Calculated properties

At the scalar-relativistic PBE0 level, a pair of neutral Ne and Zn atoms in vacuum (lowest electronic state found, relative to the separate atoms) (remark: not checked against measurements) shows a pair potential V(r) at r = 1.6 Å of 3.531 eV, a pair potential V(r) at r = 1.8 Å of 1.809 eV, a pair potential V(r) at r = 2 Å of 0.982 eV, a pair potential V(r) at r = 2.2 Å of 0.544 eV, a pair potential V(r) at r = 2.4 Å of 0.300 eV and a pair potential V(r) at r = 2.6 Å of 0.162 eV.
According to scalar-relativistic r²SCAN, an isolated pair of neutral Ni and Rh atoms (lowest electronic state found, relative to the separate atoms) (remark: not checked against measurements) has a pair potential V(r) at r = 0.7 Å of 558.5 eV, a pair potential V(r) at r = 0.8 Å of 319.7 eV, a pair potential V(r) at r = 0.9 Å of 190.6 eV, a pair potential V(r) at r = 1 Å of 115.9 eV, a pair potential V(r) at r = 1.1 Å of 70.48 eV and a pair potential V(r) at r = 1.2 Å of 42.39 eV.
According to scalar-relativistic Hartree-Fock, an isolated pair of neutral P and Au atoms (lowest electronic state found, relative to the separate atoms) (remark: not checked against measurements) has a pair potential V(r) at r = 0.25 Å of 10957.2 eV, a pair potential V(r) at r = 0.3 Å of 7015.7 eV, a pair potential V(r) at r = 0.35 Å of 4719.7 eV, a pair potential V(r) at r = 0.4 Å of 3283.8 eV, a pair potential V(r) at r = 0.45 Å of 2330.2 eV and a pair potential V(r) at r = 0.5 Å of 1685.6 eV.
At the scalar-relativistic PBE0 level, a pair of neutral H and Br atoms in vacuum (lowest electronic state found, relative to the separate atoms) (remark: not checked against measurements) shows a pair potential V(r) at r = 0.05 Å of 6785.6 eV, a pair potential V(r) at r = 0.07 Å of 4251.8 eV, a pair potential V(r) at r = 0.1 Å of 2494.9 eV, a pair potential V(r) at r = 0.125 Å of 1740.7 eV, a pair potential V(r) at r = 0.15 Å of 1267.2 eV and a pair potential V(r) at r = 0.2 Å of 725.3 eV.
At the scalar-relativistic Hartree-Fock level, a pair of neutral Ti and Hf atoms in vacuum (lowest electronic state found, relative to the separate atoms) (remark: not checked against measurements) shows a pair potential V(r) at r = 0.3 Å of 8901.9 eV, a pair potential V(r) at r = 0.35 Å of 5926.7 eV, a pair potential V(r) at r = 0.4 Å of 4041.1 eV, a pair potential V(r) at r = 0.45 Å of 2808.2 eV, a pair potential V(r) at r = 0.5 Å of 2002.6 eV and a pair potential V(r) at r = 0.6 Å of 1091.3 eV.
At the scalar-relativistic LDA level, a pair of neutral He and Ne atoms in vacuum (lowest electronic state found, relative to the separate atoms) (remark: the same calculation in r2SCAN missed its lab check on noble gases' repulsion below 80 eV) shows a pair potential V(r) at r = 0.05 Å of 4239.1 eV, a pair potential V(r) at r = 0.07 Å of 2733.2 eV, a pair potential V(r) at r = 0.1 Å of 1660.7 eV, a pair potential V(r) at r = 0.125 Å of 1184.7 eV, a pair potential V(r) at r = 0.15 Å of 879.4 eV and a pair potential V(r) at r = 0.2 Å of 520.5 eV.
According to scalar-relativistic r²SCAN, a pair of neutral Fe and Ba atoms in vacuum (lowest electronic state found, relative to the separate atoms) (remark: not checked against measurements) has a pair potential V(r) at r = 0.3 Å of 8868.6 eV, a pair potential V(r) at r = 0.35 Å of 5969.0 eV, a pair potential V(r) at r = 0.4 Å of 4182.6 eV, a pair potential V(r) at r = 0.45 Å of 2974.7 eV, a pair potential V(r) at r = 0.5 Å of 2119.8 eV and a pair potential V(r) at r = 0.6 Å of 1142.7 eV.
At the scalar-relativistic r²SCAN level, a pair of neutral Cr and Re atoms in vacuum (lowest electronic state found, relative to the separate atoms) (remark: not checked against measurements; lacks spin-orbit coupling, which matters here) shows a pair potential V(r) at r = 1 Å of 124.1 eV, a pair potential V(r) at r = 1.1 Å of 71.68 eV, a pair potential V(r) at r = 1.2 Å of 40.55 eV, a pair potential V(r) at r = 1.3 Å of 21.91 eV, a pair potential V(r) at r = 1.4 Å of 11.05 eV and a pair potential V(r) at r = 1.5 Å of 4.980 eV.